Nb₃AsS₆ (space group P2₁/m) by HSE06+D3(BJ) -> calculated bandgap 0.00 eV
Mg2Ag3PdAl4 (space group P1) by r2SCAN -> density of states N(E) averaged over approximately E_F ± 0.2 eV 0.259 states/eV per atom
CaY₂Au₂AgIn₃ (space group Cm) by r2SCAN -> E_form -0.74 eV/atom
Bi₂AlS₄Cl (space group C2/m) by DSH -> calculated bandgap 2.76 eV
C₄H₁₁NO₂ (space group P2₁/c), pressurized to 1.5 GPa by LDA -> calculated minimum direct energy gap 5.217 eV
BaAl2ZrO6 (space group P21/c), -1.2% biaxial strain in the (001) plane by PBEsol -> cell volume per atom 13.4 Å³/atom
ferric chloride (FeCl₃), nanosheet by r2SCAN (remark: not the ground state) -> conduction band minimum below the vacuum level 6.56 eV
ScSb (space group Pm-3m) by HSE06 -> density of states N(E) averaged over approximately E_F ± 0.2 eV 0.551 states/eV per atom, average electron speed at the Fermi level 4.456 10⁵ m/s